Calculated properties

Compound; Space group; Case; Theory; Result; experiment
LaPt5Ge3; Cmcm; -; r²SCAN; "ρ_calc 13.36 g cm⁻³; signed distance to the hull of all other phases (positive above) 44 meV atom⁻¹; cohesive energy (E_coh) 5.61 eV per atom; total density of states (TDOS) at EF 0.34 per eV per atom"; -
wurtzite lithium chloride(10-10) surface; -; -; DD-RSH-CAM, as a correction to r²SCAN+rVV10; "electron affinity (EA) from the DD-RSH-CAM hybrid functional 0.15 eV; ionisation energy of the most stable surface (DD-RSH-CAM) 10.10 eV"; -
Ga2Se3; P61; -; r²SCAN; formation energy per atom -0.69 eV per atom; Ga2Se3 (phase not stated): formation enthalpy -0.84127 eV/atom (298 K)
YFeW2O8; P-1; -; r²SCAN+U; bulk modulus 138 GPa; -
YFe2B2; I4/mmm; (001) surface; r²SCAN; electron work function 2.49 eV; -
Mn4Co5Ga(001) surface; P4/mmm; -; r²SCAN; Ead (intact H2O, r2SCAN) -0.29 eV; -
Sc7Au2Te2; Imm2; -; r²SCAN+rVV10; bulk modulus 82 GPa; -
NiPtSn4; P4/mmm; -; r²SCAN; formation energy per atom -0.27 eV per atom; -